AuInSe2 (I-42m, tetragonal) | HSE06 | calculated energy gap 2.5 eV
TaCu3 (P4/mmm, tetragonal) | r2SCAN | density ρ 11.76 g/cm3 | decomposition energy (negative if stable) 90 meV atom⁻¹ | cohesive energy per atom 4.82 eV per atom | DOS at EF 0.64 per eV per atom
PbCdF6 (R-3, rhombohedral), (11-26) face | r2SCAN | E_surf 0.5 J/m²
Y10NiAl3 (P6_3/mmc, hexagonal), (11-22) face | r2SCAN | E_surf 1.2 J/m²